crystal & symmetry & case & functional & lowest optical phonon at the zone centre (negative if imaginary) [cm⁻¹] \\
\hline
Al2GaB2P5 & #8 & - & PBEsol & 97.31 \\
NbAs2 & C2/m & - & PET-OMat-S (machine-learned potential) & 122.2 \\
MnCoPtNi & Pmmm & - & r2SCAN & 150.2 \\
PtAu3 & #123 & - & r2SCAN & 55.29 \\
MgCd3SeTe3 & #156 & uniaxial [11-20] strain of -0.75% & PBEsol & 23.61 \\
beta-MoGe2 & I4/mmm & -3.6% uniaxial strain along [100], other dimensions held & PBEsol & 204.6 \\
CaAgSb & #186 & - & PBEsol & 72.26 \\
TiAlC2 & #123 & - & PET-OMAD-S (machine-learned potential) & 146.5 \\
MgCuZn2O4 & Pmm2 & - & rVV10 & 86.66 \\
Hg2Cd3S3Te2 & R3m & - & PET-OMat-S (machine-learned potential) & 13.15 \\
chalcopyrite cadmium silicon phosphide & - & uniaxial [100] strain of +0.5% & N12 & 70.92 \\
GeAsSe & #52 & +3% biaxial strain parallel to (001), zero out-of-plane strain & rVV10 & 21.74 \\